We ran r2SCAN meta-GGA on Sc4Rh2PdSn (R-3m) and found that its occupation n_5s per Sn atom is 1.4, its occupied Sn 5s band center relative to the Fermi level is -8.17 eV, its occupation n_5p per Sn atom is 3.3 and its occupied Sn 5p band center relative to the Fermi level is -3.07 eV.
We ran r2SCAN meta-GGA on UNpMnFe (F-43m) and found that its occupation n_5f per Np atom is 4.2, its occupied Np 5f band center relative to the Fermi level is -1.22 eV, its occupation n_3d per Mn atom is 5.6, its occupied Mn 3d band center relative to the Fermi level is -2.70 eV, its occupation n_3d per Fe atom is 6.6 and its occupied Fe 3d band center relative to the Fermi level is -2.74 eV.
We ran r2SCAN+U on ordered Sr0.5Ca0.5CuF4 (I-4) and found that its occupation n_3d per Cu atom is 9.1, its band center ε_3d − E_VBM of occupied Cu states is -2.28 eV, its occupation n_2p per F atom is 5.8 and its band center ε_2p − E_VBM of occupied F states is -1.92 eV.
We ran r2SCAN meta-GGA on LaAu3Ge (Cm) and found that its occupation n_5d per La atom is 2.0, its occupied La 5d band center relative to the Fermi level is -2.78 eV, its occupation n_4f per La atom is 0.2, its occupied La 4f band center relative to the Fermi level is -2.21 eV, its occupation n_5d per Au atom is 9.6 and its occupied Au 5d band center relative to the Fermi level is -4.83 eV.
When V6PtGa (Amm2) is calculated with r2SCAN meta-GGA, the occupation n_3d per V atom is 3.9, the occupied V 3d band center relative to the Fermi level is -1.63 eV, the occupation n_5d per Pt atom is 8.8, the occupied Pt 5d band center relative to the Fermi level is -4.73 eV, the occupation n_4s per Ga atom is 1.2 and the occupied Ga 4s band center relative to the Fermi level is -7.36 eV.
When Ba2CuAu6Bi (C2/m) is calculated with r2SCAN meta-GGA, the occupation n_6s per Bi atom is 1.9, the occupied Bi 6s band center relative to the Fermi level is -11.00 eV, the occupation n_6p per Bi atom is 3.9 and the occupied Bi 6p band center relative to the Fermi level is -2.84 eV.
We ran r2SCAN meta-GGA on Sr2Ga5Al3 (P-4m2) and found that its occupation n_4s per Ga atom is 1.1, its occupied Ga 4s band center relative to the Fermi level is -6.60 eV, its occupation n_4p per Ga atom is 2.3, its occupied Ga 4p band center relative to the Fermi level is -3.35 eV, its occupation n_3p per Al atom is 2.3 and its occupied Al 3p band center relative to the Fermi level is -3.21 eV.
When HfPd2Au2 (C2/m) is calculated with r2SCAN meta-GGA, the occupation n_5d per Hf atom is 2.9, the occupied Hf 5d band center relative to the Fermi level is -3.05 eV, the occupation n_4d per Pd atom is 9.3, the occupied Pd 4d band center relative to the Fermi level is -2.85 eV, the occupation n_5d per Au atom is 9.6 and the occupied Au 5d band center relative to the Fermi level is -4.80 eV.
We ran r2SCAN meta-GGA on Mn2PtGa (P4/mmm) and found that its occupation n_3d per Mn atom is 5.6, its occupied Mn 3d band center relative to the Fermi level is -3.16 eV, its occupation n_5d per Pt atom is 9.0, its occupied Pt 5d band center relative to the Fermi level is -3.91 eV, its occupation n_4s per Ga atom is 1.3 and its occupied Ga 4s band center relative to the Fermi level is -7.12 eV.
We ran r2SCAN meta-GGA on Ba2UO2(PO4)2 (C2/m) and found that its occupation n_5p per Ba atom is 6.0, its band center ε_5p − E_VBM of occupied Ba states is -10.17 eV, its occupation n_6d per U atom is 1.7, its band center ε_6d − E_VBM of occupied U states is -3.49 eV, its occupation n_5f per U atom is 2.6 and its band center ε_5f − E_VBM of occupied U states is -1.71 eV.
We ran r2SCAN+rVV10 on C14H14N4O6 (P-1) and found that its occupation n_2p per C atom is 2.7, its band center ε_2p − E_VBM of occupied C states is -5.36 eV, its occupation n_1s per H atom is 0.7, its band center ε_1s − E_VBM of occupied H states is -5.59 eV, its occupation n_2p per O atom is 4.4 and its band center ε_2p − E_VBM of occupied O states is -3.83 eV.
When BaNi2P2 (I4/mmm) is calculated with r2SCAN meta-GGA, the occupation n_5p per Ba atom is 6.0, the occupied Ba 5p band center relative to the Fermi level is -13.80 eV, the occupation n_3d per Ni atom is 8.9, the occupied Ni 3d band center relative to the Fermi level is -2.55 eV, the occupation n_3p per P atom is 4.1 and the occupied P 3p band center relative to the Fermi level is -4.00 eV.